LuFe₄B [#191]
functional: r2SCAN
net spin moment: 1.40 μB/atom
measured: saturation moment per atom 0.87 μB (CeCo4B type, 4.2 K)

Cs₂NiI₄ [#63]
functional: r²SCAN+rVV10
net spin moment: 0.00 μB/atom

Th2Ru3Ir3B4 [Imm2]
functional: r2SCAN
net spin moment: 0.02 μB/atom

Sr(OH)Br [#12]
functional: r2SCAN
net spin moment: 0.00 μB/atom